{"formula": "GaN", "case": "Ge(Ga)-N(i) complex, charge +1, spin 1/2, about C1 symmetry, nucleus: N with 1 N at 1.33 Å and 2 Ga at 1.89 to 1.90 Å, part of the defect and with the most spin", "xc": "PBEsol on HSE06 geometries", "a_iso(¹⁴N) [MHz]": 11.5, "dipolar hyperfine coupling T of ¹⁴N (A∥ = A_iso + 2T) [MHz]": 22.8, "¹⁴N quadrupole coupling constant e²qQ/h [MHz]": -3.98, "atomic spin population (Voronoi partitioning) [electrons]": 0.431}
{"formula": "AlN", "case": "Hg(Al) center, charge +1, spin 1, about Cs symmetry, nucleus: N with 3 Al at 1.89 to 1.92 Å and 1 Hg at 2.26 Å, with the most spin, mean of 2 alike", "xc": "PBEsol on HSE06 geometries", "a_iso(¹⁴N) [MHz]": 5.13, "dipolar hyperfine coupling T of ¹⁴N (A∥ = A_iso + 2T) [MHz]": 9.42, "¹⁴N quadrupole coupling constant e²qQ/h [MHz]": 4.35, "atomic spin population (Voronoi partitioning) [electrons]": 0.413}
{"formula": "c-BN", "case": "Ni(B) center, charge +1, spin 1, about Cs symmetry, nucleus: N with 3 B at 1.53 to 1.57 Å and 1 Ni at 1.77 Å, 1.77 Å from the atom with the most spin, mean of 2 alike", "xc": "r2SCAN on HSE06 geometries", "remark": "in a test radical the isotropic part was over 25% off the all-electron value", "a_iso(¹⁴N) [MHz]": 9.24, "dipolar hyperfine coupling T of ¹⁴N (A∥ = A_iso + 2T) [MHz]": 5.89}